Relaxed structures from a DFT study of a neutral Al atom on Ga's site in clean GaAs(001)-c(4×4)β, strained by +3.0% in its plane

They can include metastable forms and reference structures, such as a clean host or a free molecule. Learned potentials proposed many of the starting structures, and made any amorphous part.

A slab (AlAs62Ga47H12), relaxed in r2SCAN+rVV10 with the first 28 atoms held:
122
Lattice="11.6343 0 0 0 11.6343 0 0 0 32.5" pbc="T T F"
H 3.525 0.616 6
H 9.342 0.616 6
H 5.201 2.292 6
H 11.018 2.292 6
H 0.616 3.525 6
H 6.433 3.525 6
H 3.525 6.433 6
H 9.342 6.433 6
H 5.201 8.109 6
H 11.018 8.109 6
H 0.616 9.342 6
H 6.433 9.342 6
As 4.363 1.454 6.968
As 10.18 1.454 6.968
As 1.454 4.363 6.968
As 7.271 4.363 6.968
As 4.363 7.271 6.968
As 10.18 7.271 6.968
As 1.454 10.18 6.968
As 7.271 10.18 6.968
Ga 0 0 8.35
Ga 5.817 0 8.35
Ga 2.909 2.909 8.35
Ga 8.726 2.909 8.35
Ga 0 5.817 8.35
Ga 5.817 5.817 8.35
Ga 2.909 8.726 8.35
Ga 8.726 8.726 8.35
As 1.462 1.415 9.722
As 7.279 1.415 9.726
As 4.324 4.37 9.728
As 10.141 4.371 9.72
As 1.462 7.232 9.726
As 7.279 7.232 9.72
As 4.324 10.188 9.72
As 10.141 10.188 9.728
Ga 5.781 2.87 11.076
Ga 11.596 2.873 11.065
Ga 2.832 5.743 11.133
Ga 8.651 5.742 11.121
Ga 5.78 8.689 11.062
Ga 11.599 8.688 11.076
Ga 2.835 11.559 11.124
Ga 8.65 11.562 11.133
As 4.322 7.231 12.447
As 10.128 7.22 12.449
As 4.315 1.4 12.453
As 10.136 1.416 12.45
As 1.381 4.297 12.495
As 7.212 4.304 12.494
As 1.398 10.117 12.496
As 7.202 10.11 12.492
Ga 2.855 2.843 13.839
Ga 5.759 5.778 13.841
Ga 8.675 8.659 13.842
Ga 11.579 11.595 13.839
Ga 8.686 2.857 13.85
Ga 11.561 5.767 13.851
Ga 2.876 8.669 13.851
Ga 5.753 11.575 13.851
As 1.403 1.397 15.227
As 7.223 1.396 15.203
As 4.303 4.313 15.196
As 1.402 7.216 15.2
As 7.221 7.215 15.233
As 10.125 10.129 15.192
As 10.12 4.316 15.253
As 4.31 10.125 15.253
Al 5.752 2.848 16.559
Ga 11.589 2.85 16.616
Ga 2.84 5.749 16.564
Ga 8.659 5.774 16.634
Ga 5.777 8.662 16.627
Ga 11.591 8.687 16.558
Ga 2.842 11.58 16.624
Ga 8.684 11.583 16.564
As 4.301 1.432 17.966
As 10.132 1.368 17.969
As 1.431 4.302 17.975
As 7.186 4.272 17.96
As 4.273 7.184 17.957
As 10.164 7.252 17.958
As 1.365 10.128 17.976
As 7.248 10.161 17.964
Ga 8.667 2.827 19.317
Ga 5.676 5.676 19.327
Ga 11.606 5.769 19.316
Ga 2.828 8.663 19.316
Ga 8.76 8.759 19.327
Ga 5.764 11.608 19.316
Ga 2.845 2.843 19.406
Ga 11.586 11.589 19.405
As 7.216 7.218 20.458
As 10.182 4.252 20.618
As 4.252 10.181 20.618
As 7.216 1.4 20.747
As 1.4 7.216 20.749
As 1.398 1.399 20.779
As 4.263 4.262 20.881
As 10.17 10.171 20.882
Ga 8.666 5.766 21.745
Ga 5.767 8.668 21.746
Ga 8.775 0.164 22.221
Ga 5.658 2.635 22.221
Ga 11.567 2.867 22.156
Ga 2.635 5.656 22.222
Ga 0.164 8.776 22.221
Ga 2.866 11.566 22.156
As 7.275 4.459 23.258
As 9.974 7.158 23.257
As 4.459 7.275 23.257
As 7.157 9.975 23.258
As 4.266 1.228 23.725
As 10.166 1.571 23.725
As 1.229 4.266 23.727
As 1.57 10.166 23.726
As 6.312 6.312 24.673
As 8.121 8.121 24.672
As 9.056 3.545 24.758
As 10.889 5.378 24.758
As 3.544 9.055 24.758
As 5.376 10.889 24.759

A slab (AlAs62Ga47H12), relaxed in r2SCAN+rVV10 with the first 28 atoms held:
122
Lattice="11.6343 0 0 0 11.6343 0 0 0 32.5" pbc="T T F"
H 3.525 0.616 6
H 9.342 0.616 6
H 5.201 2.292 6
H 11.018 2.292 6
H 0.616 3.525 6
H 6.433 3.525 6
H 3.525 6.433 6
H 9.342 6.433 6
H 5.201 8.109 6
H 11.018 8.109 6
H 0.616 9.342 6
H 6.433 9.342 6
As 4.363 1.454 6.968
As 10.18 1.454 6.968
As 1.454 4.363 6.968
As 7.271 4.363 6.968
As 4.363 7.271 6.968
As 10.18 7.271 6.968
As 1.454 10.18 6.968
As 7.271 10.18 6.968
Ga 0 0 8.35
Ga 5.817 0 8.35
Ga 2.909 2.909 8.35
Ga 8.726 2.909 8.35
Ga 0 5.817 8.35
Ga 5.817 5.817 8.35
Ga 2.909 8.726 8.35
Ga 8.726 8.726 8.35
As 1.462 1.415 9.723
As 7.279 1.415 9.725
As 4.324 4.369 9.728
As 10.141 4.371 9.72
As 1.462 7.232 9.725
As 7.279 7.232 9.72
As 4.324 10.188 9.72
As 10.142 10.188 9.728
Ga 5.781 2.869 11.076
Ga 11.596 2.873 11.066
Ga 2.832 5.743 11.132
Ga 8.651 5.743 11.121
Ga 5.78 8.689 11.063
Ga 11.6 8.688 11.076
Ga 2.835 11.558 11.124
Ga 8.651 11.561 11.133
As 4.321 7.229 12.447
As 10.129 7.22 12.449
As 4.315 1.4 12.453
As 10.134 1.416 12.451
As 1.382 4.298 12.495
As 7.212 4.303 12.493
As 1.398 10.117 12.497
As 7.203 10.111 12.492
Ga 2.854 2.842 13.839
Ga 5.76 5.776 13.842
Ga 8.676 8.66 13.842
Ga 11.578 11.597 13.839
Ga 8.684 2.859 13.851
Ga 11.561 5.767 13.851
Ga 2.877 8.667 13.85
Ga 5.752 11.574 13.851
As 1.402 1.398 15.23
As 7.22 1.397 15.2
As 4.305 4.311 15.193
As 1.403 7.215 15.2
As 7.222 7.213 15.232
As 10.124 10.13 15.193
As 10.119 4.317 15.253
As 4.312 10.123 15.256
Ga 5.755 2.851 16.559
Ga 11.586 2.853 16.615
Ga 2.842 5.747 16.565
Ga 8.657 5.772 16.634
Ga 5.78 8.659 16.626
Ga 11.589 8.685 16.559
Al 2.846 11.583 16.622
Ga 8.681 11.586 16.565
As 4.306 1.435 17.966
As 10.131 1.368 17.969
As 1.431 4.302 17.975
As 7.184 4.272 17.964
As 4.273 7.185 17.957
As 10.162 7.25 17.958
As 1.365 10.128 17.972
As 7.249 10.161 17.964
Ga 8.666 2.825 19.316
Ga 5.672 5.675 19.327
Ga 11.607 5.769 19.316
Ga 2.825 8.663 19.316
Ga 8.76 8.759 19.327
Ga 5.768 11.611 19.316
Ga 2.849 2.846 19.406
Ga 11.585 11.587 19.405
As 7.217 7.217 20.457
As 10.181 4.252 20.616
As 4.252 10.182 20.616
As 7.218 1.399 20.749
As 1.4 7.216 20.749
As 1.4 1.399 20.776
As 4.262 4.264 20.883
As 10.17 10.171 20.883
Ga 8.666 5.766 21.745
Ga 5.767 8.668 21.744
Ga 8.776 0.164 22.223
Ga 5.658 2.635 22.222
Ga 11.568 2.867 22.154
Ga 2.635 5.657 22.223
Ga 0.164 8.776 22.221
Ga 2.866 11.566 22.155
As 7.275 4.459 23.257
As 9.974 7.157 23.256
As 4.459 7.276 23.256
As 7.157 9.975 23.257
As 4.266 1.228 23.724
As 10.168 1.571 23.725
As 1.229 4.266 23.726
As 1.571 10.166 23.726
As 6.312 6.312 24.672
As 8.121 8.121 24.672
As 9.056 3.544 24.758
As 10.889 5.378 24.758
As 3.545 9.055 24.758
As 5.377 10.889 24.758

A slab (AlAs62Ga47H12), relaxed in r2SCAN+rVV10 with the first 28 atoms held:
122
Lattice="11.6343 0 0 0 11.6343 0 0 0 32.5" pbc="T T F"
H 3.525 0.616 6
H 9.342 0.616 6
H 5.201 2.292 6
H 11.018 2.292 6
H 0.616 3.525 6
H 6.433 3.525 6
H 3.525 6.433 6
H 9.342 6.433 6
H 5.201 8.109 6
H 11.018 8.109 6
H 0.616 9.342 6
H 6.433 9.342 6
As 4.363 1.454 6.968
As 10.18 1.454 6.968
As 1.454 4.363 6.968
As 7.271 4.363 6.968
As 4.363 7.271 6.968
As 10.18 7.271 6.968
As 1.454 10.18 6.968
As 7.271 10.18 6.968
Ga 0 0 8.35
Ga 5.817 0 8.35
Ga 2.909 2.909 8.35
Ga 8.726 2.909 8.35
Ga 0 5.817 8.35
Ga 5.817 5.817 8.35
Ga 2.909 8.726 8.35
Ga 8.726 8.726 8.35
As 1.462 1.415 9.722
As 7.279 1.415 9.725
As 4.324 4.37 9.729
As 10.141 4.371 9.719
As 1.461 7.232 9.725
As 7.279 7.232 9.72
As 4.324 10.189 9.719
As 10.141 10.188 9.728
Ga 5.783 2.868 11.075
Ga 11.597 2.874 11.066
Ga 2.831 5.745 11.133
Ga 8.651 5.741 11.121
Ga 5.779 8.691 11.062
Ga 11.599 8.688 11.076
Ga 2.835 11.559 11.124
Ga 8.65 11.561 11.134
As 10.128 7.22 12.449
As 4.315 1.4 12.452
As 10.136 1.415 12.451
As 1.382 4.297 12.496
As 7.213 4.301 12.497
As 4.321 7.232 12.451
As 1.397 10.118 12.496
As 7.202 10.111 12.493
Ga 2.854 2.838 13.84
Al 5.761 5.777 13.842
Ga 8.678 8.662 13.843
Ga 11.579 11.595 13.84
Ga 8.687 2.857 13.851
Ga 11.561 5.767 13.851
Ga 2.873 8.671 13.85
Ga 5.751 11.576 13.851
As 1.403 1.396 15.229
As 7.221 1.398 15.2
As 4.303 4.31 15.189
As 1.404 7.214 15.2
As 7.223 7.216 15.232
As 10.125 10.131 15.194
As 10.12 4.316 15.253
As 4.31 10.125 15.254
Ga 5.75 2.847 16.558
Ga 11.589 2.851 16.616
Ga 2.842 5.744 16.566
Ga 8.658 5.774 16.635
Ga 5.78 8.663 16.628
Ga 11.592 8.687 16.558
Ga 2.846 11.583 16.623
Ga 8.681 11.586 16.566
As 4.305 1.432 17.97
As 10.131 1.369 17.969
As 1.43 4.302 17.976
As 7.183 4.271 17.963
As 4.273 7.184 17.957
As 10.164 7.251 17.959
As 1.367 10.129 17.975
As 7.249 10.162 17.965
Ga 8.666 2.825 19.315
Ga 5.673 5.675 19.327
Ga 11.607 5.77 19.317
Ga 2.828 8.663 19.315
Ga 8.761 8.758 19.327
Ga 5.768 11.609 19.317
Ga 2.847 2.845 19.405
Ga 11.586 11.588 19.405
As 7.217 7.216 20.457
As 10.181 4.253 20.616
As 4.252 10.181 20.617
As 7.217 1.4 20.749
As 1.401 7.216 20.749
As 1.4 1.399 20.777
As 4.263 4.263 20.882
As 10.171 10.171 20.882
Ga 8.666 5.766 21.745
Ga 5.767 8.667 21.744
Ga 8.776 0.164 22.222
Ga 5.658 2.636 22.222
Ga 11.567 2.867 22.154
Ga 2.635 5.657 22.223
Ga 0.165 8.776 22.222
Ga 2.866 11.566 22.156
As 7.275 4.459 23.258
As 9.975 7.158 23.257
As 4.459 7.275 23.256
As 7.158 9.974 23.257
As 4.267 1.228 23.725
As 10.167 1.571 23.725
As 1.228 4.266 23.726
As 1.571 10.166 23.726
As 6.312 6.312 24.673
As 8.122 8.121 24.672
As 9.056 3.544 24.758
As 10.889 5.378 24.758
As 3.545 9.055 24.758
As 5.377 10.889 24.758

A slab (AlAs62Ga47H12), relaxed in r2SCAN+rVV10 with the first 28 atoms held:
122
Lattice="11.6343 0 0 0 11.6343 0 0 0 32.5" pbc="T T F"
H 3.525 0.616 6
H 9.342 0.616 6
H 5.201 2.292 6
H 11.018 2.292 6
H 0.616 3.525 6
H 6.433 3.525 6
H 3.525 6.433 6
H 9.342 6.433 6
H 5.201 8.109 6
H 11.018 8.109 6
H 0.616 9.342 6
H 6.433 9.342 6
As 4.363 1.454 6.968
As 10.18 1.454 6.968
As 1.454 4.363 6.968
As 7.271 4.363 6.968
As 4.363 7.271 6.968
As 10.18 7.271 6.968
As 1.454 10.18 6.968
As 7.271 10.18 6.968
Ga 0 0 8.35
Ga 5.817 0 8.35
Ga 2.909 2.909 8.35
Ga 8.726 2.909 8.35
Ga 0 5.817 8.35
Ga 5.817 5.817 8.35
Ga 2.909 8.726 8.35
Ga 8.726 8.726 8.35
As 1.463 1.415 9.722
As 7.279 1.415 9.726
As 4.323 4.37 9.728
As 10.141 4.371 9.72
As 1.462 7.232 9.726
As 7.279 7.233 9.719
As 4.324 10.188 9.72
As 10.141 10.187 9.728
Ga 5.78 2.871 11.075
Ga 11.598 2.871 11.065
Ga 2.832 5.743 11.134
Ga 8.649 5.743 11.121
Ga 5.781 8.689 11.063
Ga 11.599 8.688 11.076
Ga 2.835 11.559 11.124
Ga 8.652 11.561 11.133
As 4.32 7.231 12.448
As 10.128 7.22 12.449
As 4.315 1.4 12.452
As 10.137 1.415 12.454
As 1.382 4.297 12.496
As 7.21 4.304 12.497
As 1.399 10.116 12.496
As 7.202 10.111 12.493
Ga 2.856 2.841 13.84
Ga 5.758 5.779 13.841
Ga 8.675 8.66 13.842
Ga 11.582 11.593 13.839
Al 8.685 2.859 13.851
Ga 11.563 5.769 13.852
Ga 2.875 8.669 13.852
Ga 5.748 11.573 13.852
As 1.404 1.398 15.227
As 7.219 1.396 15.197
As 4.305 4.311 15.193
As 1.405 7.216 15.201
As 7.221 7.215 15.233
As 10.124 10.13 15.193
As 10.121 4.318 15.252
As 4.309 10.124 15.254
Ga 5.751 2.846 16.558
Ga 11.59 2.853 16.617
Ga 2.843 5.746 16.566
Ga 8.658 5.773 16.635
Ga 5.778 8.662 16.627
Ga 11.591 8.688 16.558
Ga 2.845 11.584 16.623
Ga 8.679 11.585 16.566
As 4.304 1.433 17.97
As 10.131 1.369 17.968
As 1.432 4.302 17.976
As 7.183 4.27 17.963
As 4.273 7.185 17.958
As 10.163 7.252 17.958
As 1.366 10.13 17.975
As 7.249 10.161 17.965
Ga 8.666 2.825 19.315
Ga 5.673 5.674 19.327
Ga 11.606 5.77 19.316
Ga 2.827 8.664 19.315
Ga 8.761 8.759 19.328
Ga 5.768 11.609 19.316
Ga 2.847 2.845 19.406
Ga 11.586 11.589 19.405
As 7.217 7.216 20.457
As 10.181 4.253 20.616
As 4.252 10.182 20.616
As 7.217 1.399 20.748
As 1.4 7.216 20.748
As 1.4 1.399 20.777
As 4.263 4.263 20.882
As 10.171 10.171 20.882
Ga 8.666 5.766 21.745
Ga 5.767 8.667 21.744
Ga 8.776 0.164 22.222
Ga 5.658 2.635 22.222
Ga 11.567 2.867 22.154
Ga 2.635 5.658 22.222
Ga 0.164 8.776 22.221
Ga 2.866 11.566 22.155
As 7.275 4.459 23.258
As 9.975 7.158 23.256
As 4.459 7.276 23.256
As 7.158 9.975 23.257
As 4.267 1.228 23.725
As 10.167 1.571 23.725
As 1.228 4.267 23.726
As 1.571 10.166 23.726
As 6.312 6.312 24.672
As 8.121 8.121 24.672
As 9.056 3.544 24.758
As 10.889 5.378 24.758
As 3.545 9.055 24.758
As 5.377 10.889 24.758

A slab (AlAs62Ga47H12), relaxed in r2SCAN+rVV10 with the first 28 atoms held:
122
Lattice="11.6343 0 0 0 11.6343 0 0 0 32.5" pbc="T T F"
H 3.525 0.616 6
H 9.342 0.616 6
H 5.201 2.292 6
H 11.018 2.292 6
H 0.616 3.525 6
H 6.433 3.525 6
H 3.525 6.433 6
H 9.342 6.433 6
H 5.201 8.109 6
H 11.018 8.109 6
H 0.616 9.342 6
H 6.433 9.342 6
As 4.363 1.454 6.968
As 10.18 1.454 6.968
As 1.454 4.363 6.968
As 7.271 4.363 6.968
As 4.363 7.271 6.968
As 10.18 7.271 6.968
As 1.454 10.18 6.968
As 7.271 10.18 6.968
Ga 0 0 8.35
Ga 5.817 0 8.35
Ga 2.909 2.909 8.35
Ga 8.726 2.909 8.35
Ga 0 5.817 8.35
Ga 5.817 5.817 8.35
Ga 2.909 8.726 8.35
Ga 8.726 8.726 8.35
As 1.462 1.415 9.723
As 7.28 1.415 9.725
As 4.323 4.37 9.729
As 10.14 4.371 9.719
As 1.462 7.233 9.725
As 7.279 7.232 9.72
As 4.324 10.187 9.719
As 10.141 10.188 9.728
Ga 5.783 2.868 11.075
Ga 11.595 2.875 11.065
Ga 2.83 5.743 11.133
Ga 8.651 5.742 11.121
Ga 5.78 8.688 11.063
Ga 11.6 8.688 11.076
Ga 2.837 11.558 11.123
Ga 8.651 11.562 11.134
As 4.321 7.23 12.449
As 10.127 7.221 12.449
As 4.318 1.399 12.454
As 10.135 1.416 12.452
As 1.379 4.298 12.5
As 7.212 4.304 12.494
As 1.398 10.117 12.497
As 7.203 10.109 12.493
Al 2.856 2.841 13.839
Ga 5.764 5.779 13.843
Ga 8.675 8.66 13.842
Ga 11.577 11.592 13.84
Ga 8.685 2.859 13.851
Ga 11.558 5.77 13.851
Ga 2.875 8.669 13.851
Ga 5.754 11.574 13.851
As 1.402 1.396 15.225
As 7.221 1.398 15.2
As 4.307 4.313 15.19
As 1.404 7.215 15.2
As 7.222 7.216 15.234
As 10.123 10.129 15.194
As 10.12 4.316 15.253
As 4.31 10.125 15.253
Ga 11.588 2.848 16.616
Ga 5.753 2.85 16.558
Ga 2.845 5.748 16.566
Ga 8.657 5.771 16.634
Ga 5.777 8.662 16.627
Ga 11.592 8.687 16.558
Ga 2.843 11.582 16.624
Ga 8.681 11.586 16.566
As 4.304 1.433 17.968
As 10.131 1.369 17.97
As 1.431 4.302 17.974
As 7.184 4.27 17.965
As 4.272 7.186 17.959
As 10.163 7.251 17.957
As 1.367 10.128 17.976
As 7.249 10.161 17.964
Ga 8.666 2.825 19.317
Ga 5.673 5.675 19.327
Ga 11.607 5.769 19.315
Ga 2.827 8.664 19.317
Ga 8.761 8.758 19.327
Ga 5.767 11.609 19.315
Ga 2.847 2.845 19.405
Ga 11.586 11.589 19.405
As 7.217 7.216 20.457
As 10.181 4.253 20.616
As 4.252 10.182 20.617
As 7.217 1.399 20.749
As 1.4 7.216 20.749
As 1.4 1.399 20.777
As 4.262 4.263 20.882
As 10.17 10.171 20.882
Ga 8.666 5.766 21.745
Ga 5.767 8.668 21.744
Ga 8.775 0.163 22.222
Ga 5.658 2.635 22.222
Ga 11.568 2.867 22.155
Ga 2.635 5.657 22.222
Ga 0.164 8.776 22.221
Ga 2.866 11.566 22.156
As 7.275 4.459 23.257
As 9.974 7.158 23.257
As 4.459 7.276 23.256
As 7.158 9.974 23.258
As 4.267 1.228 23.725
As 10.167 1.571 23.724
As 1.229 4.266 23.726
As 1.571 10.166 23.726
As 6.312 6.312 24.672
As 8.121 8.121 24.672
As 9.056 3.544 24.757
As 10.889 5.378 24.758
As 3.545 9.055 24.757
As 5.377 10.889 24.758
